First-principles data

Y2TaPd9 (space group P4/mmm), neutral Y-on-Pd antisite (site 4 of 4), 24-atom cell | r²SCAN | density of states within about 0.4 eV of the Fermi energy 0.389 states/eV per atom
Au₄Ni₄PdAgSr₂ (space group C2) | GGA-PBEsol | calculated band gap 0.00 eV
orthorhombic VBaS₃(110) surface, thickness t = 5.7 Å | r²SCAN (remark: doubtful: this method may have relaxed the cell to another structure than the given one) | electron affinity (EA) 3.13 eV
NbBiO₄(010) surface (space group C2/c), thickness t = 16.8 Å | HSE | E_vac − E_VBM 8.18 eV
V5PtC2 (space group Immm) | GGA-PBEsol | bulk modulus B 262 GPa
WTi₂(110) surface (space group I4/mmm), thickness t = 11.3 Å | HSE | calculated band gap 0.00 eV
Ru₈Mn₄Sb₃As (space group Pm3̄m) | PBEsol+DMFT | highest long-lived on-site d-electron moment in the paramagnetic (PM) phase 3.710 μB | max. instantaneous d moment 3.830 μB
Ag₃Mg₄Ge (space group R3̄m), neutral silver monovacancy (V_Ag) (14-fold site), supercell size: 32 atoms | r²SCAN | density of states within about 0.4 eV of the Fermi energy 0.265 states/eV per atom
TcCoCl₆ (space group P3̄1m), neutral hydrogen interstitial (Hᵢ), supercell size: 24 atoms | r²SCAN+rVV10 | highest spin moment of any atom 2.530 μB
BaTeSe₂ (space group P4mm) | GGA-PBEsol | lattice parameter a 5.347 angstrom | lattice parameter c 4.243 angstrom
PdRh (space group P3̄m1) | TM | density of states within about 0.2 eV of the Fermi energy 1.934 states/eV per atom | average Fermi velocity 2.629 10⁵ m/s
LiNbOsSn (space group F-43m), (110) surface, 8.9 Å film | GGA-PBEsol | surface energy 2.15 J/m^2
Ba₄P₂O(110) surface (space group Cmce), thickness t = 9.7 Å | GGA-PBEsol | E_vac − E_VBM 2.54 eV
Gd₂SCl₄ (space group C2/c), neutral sulfur on the chlorine site (S_Cl) (next to 2 Gd), supercell size: 28 atoms | HISS | calculated widest DOS gap near the Fermi level EF 2.451 eV | calculated highest occupied to lowest unoccupied eigenvalue gap 2.265 eV | net spin magnetization integrated over the cell 57 μB | highest spin moment of any atom 7.008 μB
PbPdLa (space group P6̄2m) | vdW-DF3-opt2 | density of states within about 0.2 eV of the Fermi energy 0.370 states/eV per atom
MoTiW₂S₈ (space group Pmm2), neutral sulfur monovacancy (V_S) (next to 2 Ti and 1 W), supercell size: 24 atoms | r²SCAN-L (remark: doubtful: the average over energy may be far from the value at the Fermi level itself, and can even change the other way) | density of states within about 0.4 eV of the Fermi energy 0.173 states/eV per atom
ordered ZrS₀.₄Se₁.₆ (space group C2/m), neutral selenium monovacancy (V_Se) (site 4 of 4), 30-atom cell, μi = μi(pure element) | r²SCAN+D3(BJ)-ATM | formation energy 3.53 eV
Ti₂SiAsTe₂, neutral arsenic on the titanium site (As_Ti) in a sheet, supercell size: 24 atoms | BEEF-vdW (remark: doubtful) | work function φ 4.79 eV
Ti₅Te₄ (space group I4/m), gallium at the titanium position (Ga_Ti) (12-fold site), 1 out of 15 | GAM | density of states within about 0.4 eV of the Fermi energy 0.770 states/eV per atom
Bi₅TiLa₃ (space group P6₃/mcm), calcium at the lanthanum position (Ca_La), 1 out of 12 | r²SCAN | density of states within about 0.4 eV of the Fermi energy 0.345 states/eV per atom
Re₂NiO₈ (space group P3̄m1), atomically thin sheet, 1-layer | r²SCAN+rVV10 | electron affinity (EA) 5.14 eV
Pb₂NaRbSb₂ (space group Cm) | BEEF-vdW (remark: doubtful: the gap is so narrow that the bands may be crossed or inverted) | calculated band gap 0.11 eV
HgCd₂Se₂Te(010) surface (space group Imm2), thickness t = 11.1 Å | r²SCAN | electron affinity (EA) 4.45 eV
Ti2Ir3Pt3 (space group Pmmm), neutral Ti vacancy, 32-atom cell | r²SCAN | density of states within about 0.4 eV of the Fermi energy 0.528 states/eV per atom
In₂Ti₂N(101̄1) surface (space group R3̄m), thickness t = 10.8 Å | HSE | calculated band gap 0.00 eV
NiYGe₃(100) surface (space group Cmmm), thickness t = 4.0 Å | PET-OMAD-S (machine-learned potential) | surface energy 1.27 J/m^2
GaCa₂Si(010) surface (space group Amm2), thickness t = 13.2 Å | r²SCAN | calculated band gap 0.00 eV
Ag₂PtRhBa₈ (space group P2/m), neutral rhodium self-interstitial (Rhᵢ), supercell size: 24 atoms | HSE03 | density of states within about 0.4 eV of the Fermi energy 0.547 states/eV per atom
Al7PAs6 (space group Cm), Si substituting for As (site 6 of 6), 1 in 18 | DFT-LDA (remark: doubtful: it includes the strain energy of another functional's geometry) | ΔE_sub 2.17 eV
In5GaAl4P6Sb4 (space group Cm) | GGA-PBEsol | calculated band gap 0.00 eV
Nb₃TaMg₈O₁₈ (space group P3) | MACE-MPA-0 (machine-learned potential) | formation energy from the elements -2.88 eV per atom
WBaN₃(010) surface (space group C2/m), thickness t = 7.7 Å | HSE | surface energy 0.66 J/m^2